Calculated properties

Co6PtGe4 (space group P3m1), +3% biaxial strain in the (0001) plane | PBEsol | net magnetization: 0.34 Bohr magnetons per atom
orthorhombic Cs4Ag2PAs (space group Amm2, orthorhombic), biaxially strained by +1.6% in the (100) plane, cell otherwise fixed | PBEsol | calculated direct band gap: 0.960 eV
tetragonal Sr6AlGaO2 (space group P4/mmm, tetragonal), ordered, space group P4/mmm, 67% unlike pairs | LDA | D(E) averaged from about 0.4 eV below to about 0.4 eV above E_F: 0.712 states/eV per atom
1T-VSe2 (space group P-3m1), at 0.5 GPa | optB88-vdW | second-order elastic constant C12: 17.92 GPa | second-order elastic constant C13: 24.10 GPa | second-order elastic constant C33: 47.93 GPa | second-order elastic constant C44: 16.36 GPa | largest local magnetic moment (spin contribution): 1.142 μ_B | ν_VRH: 0.254
cubic UNi4Zn (space group F-43m, cubic), ε_biax = +2.4% in the (001) plane | PBEsol | power reflection coefficient at 589 nm: 60.25 % | refractive index at a wavelength of 589 nm: 3.694 | optical constant k at λ = 589 nm: 3.891 | refractive index at a wavelength of 193 nm: 1.308 | optical constant k at λ = 193 nm: 2.483
trigonal Al4TeSe2S (space group P3m1, trigonal) | SevenNet-l3i5+D3(BJ) (machine-learned potential) | lowest Γ-point phonon frequency excluding acoustic modes (imaginary reported as negative): 17.27 cm^-1
orthorhombic Cr3Au5 (space group Cmmm, orthorhombic), at p = 4 GPa | HISS (remark: not the ground state) | net magnetization: 1.71 Bohr magnetons per atom
monoclinic C12Br8N4S2 (space group C2/m, monoclinic) | SOGGA | D(E) averaged from about 0.4 eV below to about 0.4 eV above E_F: 0.248 states/eV per atom
rhombohedral Hg4SrAs2 (space group R-3m, rhombohedral), uniaxially strained by -0.8% along [11-20] | r2SCAN | D(E) averaged from about 0.2 eV below to about 0.2 eV above E_F: 0.286 states/eV per atom | applied uniaxial stress (σ > 0 for tension): -0.168 GPa
hexagonal Zr3PtNiAgAl3 (space group P-62m, hexagonal) | HISS | calculated E_gap: 0.00 eV
triclinic PtS2Cl6 (space group P-1, triclinic), at p = 2 GPa | r2SCAN+rVV10 | calculated E_gap: 2.00 eV
Mn2Fe3In3 (space group Pmmm) | r2SCAN | formation energy: 0.11 eV/atom